Calculated properties

Within r2SCAN meta-GGA, hexagonal Zr₅ZnSn₃ (space group P6₃/mcm, hexagonal) is found to have a density of 7.60 g/cm³, an energy above competing phases of -49 meV/atom, a cohesive energy of 5.06 eV/atom and a states at Fermi level of 0.67 per eV per atom. hexagonal niobium monosulfide (space group P6̄m2, hexagonal) was studied in RPA on RPBE's orbitals, for r²SCAN+rVV10's lowest face, where its surface energy by the RPA equals 1.32 J/m².